Calculated properties

amorphous SiO2 with 4.1 OH per nm², tetraisopropoxohafnium adsorbed on a full inhibitor layer of (dimethylamino)trimethylsilane (bound by SiMe3(NMe2) + H* → SiC3H9* + C2H7N; 2.8 per nm²), less one molecule per cell,, 1.45 nm² cell, gas at 10 Pa | transition-state theory on ωB97M-V//r2SCAN+rVV10 (remark: not checked against measurements; crowded by its periodic images; one patch of a glass that a learned potential made; the slab has a lower form; with estimated vibrations) | log10 of the equilibrium fractional coverage by the intact molecule, ignoring reactions (250 °C): -7.1
HfCp(NMe2)3 adsorbed on bare rutile TiO2(110), coverage 0.87 per nm², reacted: split into HfC9H17N2 (on O and Ti) and C2H6N (on Ti), 1 Hf-N bond opened | ωB97M-V//r2SCAN+rVV10 (remark: not checked against measurements; depends on the slab's thickness; other products may be lower) | reactive adsorption energy from the gas (negative if exothermic): -3.14 eV
shorted BaTiO3 FeCAP (P4mm phase, (001) orientation) with SrO-terminated SrMoO3(001) on both sides, 17 cation planes thick, ending in TiO2, cubic perovskite SrMoO3 strained to fit the film, abrupt single-domain model | PBEsol on r2SCAN+rVV10 geometries (remark: not checked against measurements; carriers spilled into the film in r2SCAN+rVV10, so barriers and fields reflect a pinned band edge, not the interface) | out-of-plane electric field in the film (negative if it opposes the polarization): -1.3 MV/cm
low-density amorphous InGaZnO4 (5.24 g/cm³), In atom (bonded to 5 O; 3.39 Å from the defect) at an O vacancy holding two H (charge 0; as two H on metals; the missing O was bonded to 2 Ga and 1 Zn; nearest metals Ga at 1.9 Å, Zn at 2.1 Å, Ga at 2.2 Å, In at 3.4 Å and Ga at 3.7 Å) | r2SCAN (remark: such values missed their lab check, which had only other elements; a learned potential made the glass) | quadrupole coupling C_Q of ¹¹⁵In: -269 MHz | field-gradient asymmetry η: 0.71
lanthanum-doped wurtzite Al0.67Sc0.33N (8.33% of cation sites), (0001) film at -2% biaxial strain, one quasi-random Al28Sc16La4N48 cell, single domain | r2SCAN+rVV10 (remark: not checked against measurements) | piezoelectric constant e33: 1.95 C/m² | piezoelectric constant e31: -0.66 C/m² | piezoelectric constant e15: -0.61 C/m² | piezoelectric constant e31,f of a clamped film: -1.63 C/m²
SiH2SiH2 adsorbed on Ni-terminated δ-Ni2Si(100) (axes b < a < c) | optB88-vdW//rev-vdW-DF2 (remark: the same calculation in rev-vdW-DF2 missed its lab check) | formation energy (against SiH4(g) and H2(g)): -2.24 eV
an O vacancy with 2 Al in place of 2 Hf beside it near the interface of monoclinic HfO2(001) on amorphous SiO2, 0.7 Å into the monoclinic HfO2 from interface 1 | HSE06 (remark: one site in one model) | net spin moment (charge state -1): 1 μB | largest Hirshfeld spin of one atom, on Al (charge state -1): 0.33 μB
HfO2 in #29, point defect F_O, charge 0, spin 1/2, on the O site with 3 Hf at a mean 2.10 Å, about C1 symmetry, nucleus: F with 3 Hf at 2.19 to 2.28 Å and 1 O at 2.49 Å, part of the defect, 2.19 Å from the atom with the most spin | HSE06 (remark: this charge is never the stable one; the electron may be partly the host's own; in a test radical the isotropic part was over 25% off the all-electron value) | principal ¹⁹F hyperfine value (smallest in size): 2.28 MHz | principal ¹⁹F hyperfine value (middle in size): -6.94 MHz | principal ¹⁹F hyperfine value (largest in size): -8.21 MHz | core-polarization part of the isotropic ¹⁹F hyperfine coupling: 0.04 MHz
the reaction CH3C* → CH3* + C* on Al/Ir-terminated IrAl(110) | harmonic transition-state theory on r2SCAN+rVV10//rev-vdW-DF2 (remark: the same calculation in rev-vdW-DF2 missed its lab check on barriers) | log10 of the forward rate constant in s⁻¹ (200 °C): -9.9 | log10 of the forward rate constant in s⁻¹ (300 °C): -5.9 | log10 of the forward rate constant in s⁻¹ (400 °C): -3.1 | log10 of the backward rate constant in s⁻¹ (300 °C, per site at unit coverages): 4.1
gas-phase dissociation MoO2EtCl → MoO2Cl + C2H5 | B2GP-PLYP-D3(BJ)//ωB97X-D3(BJ) (remark: not checked against measurements) | bond dissociation energy at 0 K: 2.96 eV
aluminum vacancy at the aluminum-terminated (103) face of Al3Nb in the D022 structure, ideal cut, lowest-energy termination | RPBE (remark: not checked against measurements; uses lower magnetic states in which it wasn't relaxed; this ideal face wouldn't be stable in equilibrium) | effective formation energy (against the bulk, stoichiometric crystal at 300 °C): 0.13 eV
CH2CNHCH2 adsorbed on Ni(111) | rev-vdW-DF2 | shortest bond from adsorbate C to surface Ni: 1.88 Å | shortest bond from adsorbate N to surface Ni: 2.00 Å | longest C-H bond length within the adsorbate: 1.10 Å | C-C bond length within the adsorbate: 1.42 Å | longest C-N bond length within the adsorbate: 1.46 Å | N-H bond length within the adsorbate: 1.03 Å
H-covered Si0.5Ge0.5(100)-(2×1) in which both atoms of every dimer carry one H each, Ge2H6 adsorbed, 1.22 nm² cell, gas at 10 Pa | transition-state theory on ωB97M-V//r2SCAN+rVV10 (remark: not checked against measurements; one random arrangement of the alloy) | log10 of the equilibrium fractional coverage by the intact molecule, ignoring reactions (250 °C): -7.7
van der Waals stack of 4 WS2 monolayers arranged as AbA/BcB/CbC/BcB, sites lettered from the bottom, anions in capitals | rev-vdW-DF2 (remark: not checked against measurements) | valence band maximum relative to the vacuum above: -5.397 eV | conduction band minimum relative to the vacuum above: -4.286 eV
gas-phase ion-pair formation e⁻ + Cu(thd) → Cu⁺ + thd⁻ + e⁻, thd: 2,2,6,6-tetramethyl-3,5-heptanedionato | r2SCAN-D4//ωB97X-D3(BJ) (remark: not checked against measurements) | thermochemical threshold energy at 0 K: 8.98 eV
single Rh adatom on W(110)-(2×1)-O with 0.5 ML of O in threefold hollow sites | RPBE (remark: the same calculation in r2SCAN+rVV10 missed its lab check on metal adatoms; the adatom is metastable, as it's lower once it enters or rearranges the surface) | adsorption energy from the free atom (negative if bound): -4.475 eV
gas-phase ion-pair formation e⁻ + Ge(vinyl)4 → Ge(vinyl)3⁺ + C2H3⁻ + e⁻ | B2GP-PLYP-D3(BJ)//ωB97X-D3(BJ) (remark: not checked against measurements) | thermochemical threshold energy at 0 K: 9.12 eV
4H-SiC, B_C-H_i associate, 4H polytype, charge 0, Cs symmetry | HSE06 at r2SCAN's lattice | bond length H-B (at the defect): 1.186 Å
polar orthorhombic HfO2 (space group 29) with cation-site Be at 9.38% and compensating O vacancies on 4.69% of the O sublattice, stress-free, one quasi-random Hf29Be3O61 cell, single domain, axis 1 the long one and 3 along the polarization as counted from fluorite | r2SCAN+rVV10 (remark: not checked against measurements; the polar phase is strongly distorted; a more distorted form of the stress-free polar phase is lower) | elastic constant C11: 338 GPa | elastic constant C22: 376 GPa | elastic constant C33: 376 GPa | elastic constant C23: 121 GPa | elastic constant C13: 113 GPa | elastic constant C12: 124 GPa
cubic In2O3, point defect P_In, charge +2, C2 symmetry, local vibrational mode: the 2nd highest of 4 | r2SCAN | share of the mode's kinetic energy (on the defect's P): 0.43 | share of the mode's kinetic energy (on an O 1.59 Å from the defect's P, the higher in share of 2 such): 0.14 | share of the mode's kinetic energy (on an O 1.59 Å from the defect's P, the lower in share of 2 such): 0.14 | share of the mode's kinetic energy (on an O 1.56 Å from the defect's P, the higher in share of 2 such): 0.12 | share of the mode's kinetic energy (on an O 1.56 Å from the defect's P, the lower in share of 2 such): 0.12 | angle of the motion from a ⟨100⟩ direction (for the defect's P): 0 degrees
one Ca atom on a free-standing pristine HfS2 monolayer with the octahedral 1T structure | RPBE on r2SCAN+rVV10 geometries (remark: the same calculation in r2SCAN+rVV10 missed its lab check) | binding energy (at its deepest site, against the free atom, positive if bound): 2.97 eV
RhSi in Pnma, N migration by the interstitial mechanism, in the fastest direction, along [010], under 1 bar of N2, as if the solution stayed dilute and no compound formed | r2SCAN+rVV10 + harmonic transition-state theory on rescaled r2SCAN geometries and vibrations (remark: not checked against measurements) | log10 of the permeability in atoms/(m s) (100 °C): -21.4 | log10 of the permeability in atoms/(m s) (400 °C): -4.1 | log10 of the permeability in atoms/(m s) (800 °C): 4.1
gaseous WOF⁻, triplet, anion of: fluorooxotungsten | r2SCAN-D4//ωB97X-D3(BJ) (remark: the singlet is spin-contaminated, so the true gap is probably about twice this; a ground state's spin is unsure) | electronic energy of the singlet relative to the triplet: -0.08 eV
Al2O3(0001) (α phase, clean surface), surface Al atom (bonded to 3 O, and to O of the adsorbate; 0.3 Å above the adsorbate-free surface's top heavy atom) beside intact adsorbed H2O, coverage 0.73 per nm² | PBEsol ΔSCF on r2SCAN+rVV10 geometries (remark: its calibration, in a metal, may not carry over) | core-level Al 2p3/2 binding energy (from the vacuum level of the adsorbate-free surface, calibrated to one measured line): 78.68 eV